Simulation summary

Formula; Symmetry; System; Method; Remark; Result
NbAl3; I4/mmm; Pd migration by the vacancy mechanism, on Al's site, paired with a vacancy of Al; optB86b-vdW on r²SCAN geometries; "not checked against measurements; activation energies built on it missed their lab check"; "migration barrier (within the (001) plane) 1.87 eV; upper bound on the migration barrier (in all three dimensions) 1.90 eV; top of the highest hop in which the guest moves (above the lowest guest-vacancy pair) 1.87 eV"
cubic cobalt disilicide; Fm-3m, No. 225; vacancy-mediated Pd diffusion, from substitutional Pd on the Si sublattice plus an Si vacancy, the most stable pair having Pd on an Co site; PBEsol on r²SCAN geometries; "not checked against measurements; a structure wasn't relaxed in its final electronic state; an upper bound; activation energies built on it missed their lab check"; "migration barrier (within the (010) plane) 1.81 eV; upper bound on the migration barrier (in all three dimensions) 1.82 eV; top of the highest hop in which the guest moves (above the lowest guest-vacancy pair) 1.81 eV"
ZrSi2; Cmcm; Li migration by the interstitial mechanism, axes c < a < b; PBEsol on r²SCAN geometries; not checked against measurements; "migration barrier (within the (010) plane) 2.03 eV; upper bound on the migration barrier (in all three dimensions) 3.85 eV; solution energy at the highest saddle (against bulk Li) 2.94 eV"
V2N; P-31m; Mg migration by the vacancy mechanism, on V's site, paired with a vacancy of V; RPBE on r²SCAN geometries; "not checked against measurements; activation energies built on it missed their lab check"; "migration barrier (within the (001) plane) 2.62 eV; upper bound on the migration barrier (in all three dimensions) 2.66 eV; top of the highest hop in which the guest moves (above the lowest guest-vacancy pair) 1.34 eV"